compound & symmetry & theory & result \\
\hline
Nb5VRu6 & Immm & r²SCAN & single-crystal elastic constant C11 359 GPa; single-crystal elastic constant C12 176 GPa; single-crystal elastic constant C13 207 GPa; single-crystal elastic constant C22 386 GPa; single-crystal elastic constant C23 204 GPa; single-crystal elastic constant C33 332 GPa \\
Al(TeO$_3$)F & P2$_1$/c & r²SCAN & single-crystal elastic constant C44 68.6 GPa; single-crystal elastic constant C55 71.5 GPa; single-crystal elastic constant C66 48.4 GPa; single-crystal elastic constant C15 -2.4 GPa; single-crystal elastic constant C25 12.9 GPa; single-crystal elastic constant C35 1.9 GPa \\